{"formula": "K3Br2Cl", "sg": "Cmcm, orthorhombic", "xc": "DFT-PBEsol", "cell volume per atom [Å^3/atom]": 34}